Ba2SnS4 (P21/c, #14) by r²SCAN and r²SCAN+rVV10 → static k value 12.5
lead hexafluorozirconate (Cmme, #67) by r2SCAN meta-GGA (remark: has imaginary modes) → static k value 18.2
La(SO4)Cl (P21/c, #14) by r2SCAN meta-GGA → static k value 12.2
Ba2CuO2Cl (R-3m, #166) by r2SCAN meta-GGA → static k value 8.3
aluminum antimonate (I41md, #109) by r2SCAN meta-GGA → static k value 10.4 [experiment: AlSbO4 (P42/mnm): static permittivity = 6.3 (ceramic, at 4 GHz)]
calcium metaniobate (C2/m, #12) by r2SCAN meta-GGA → static k value 15.0 [experiment: CaNb2O6 (Pbcn): static permittivity = 22.8 (298 K, component 11, at 5-500 kHz)]
Li2MnF5 (C2/c, #15) by r²SCAN+U and HSE06 → static k value 7.7
CoTiTeO6 (P-31c, #163) by r²SCAN+U and HSE06 → static k value 16.2
CaTiN2 (P4/nmm, #129) by r2SCAN meta-GGA → static k value 28.4
ZnBeSe2 (Cm) by r2SCAN meta-GGA → static k value 8.5
olivine-type sodium tetrachlorozincate by r2SCAN meta-GGA → static k value 4.7
zirconium tetrafluoride (P42/m, #84) by r2SCAN meta-GGA → static k value 11.0
Li6Zr6HCl18 (P1, #1) by r²SCAN and HSE06 → static k value 9.4
Ba3(BO3)(PO4) (P63mc, #186) by r2SCAN meta-GGA → static k value 12.4
C6H4Cu2N2S2 (Ama2, #40) by r²SCAN and r²SCAN+rVV10 → static k value 5.0
LuBiO3 (Pnma, #62) by r2SCAN meta-GGA → static k value 32.2
orthorhombic GdTiO3 by PBEsol+U → static k value 20.7
AgZnGaF6 (P-31c, #163) by r2SCAN meta-GGA → static k value 6.2
yavapaiite-type BaTi(PO4)2 by r2SCAN meta-GGA → static k value 13.3
CrPSe2S2 (C2/m, #12) by r²SCAN+rVV10 and HSE06 → static k value 8.5
SrBiO2I (Cmcm, #63) by r2SCAN meta-GGA → static k value 12.8
BiZn2ScO6 (R3, #146) by r2SCAN meta-GGA → static k value 20.3
Zn2SnSiAs4 (I-4, #82) by r2SCAN meta-GGA → static k value 14.1
Dy3NTe3 (P21/c, #14) by r²SCAN and r²SCAN+rVV10 → static k value 18.7